Computed values

At the r2SCAN meta-GGA level, an Y₂ScAlO₆(112̄0) slab (space group R3̄) (5.5 Å film) shows a surface energy σ of 1.23 J/m².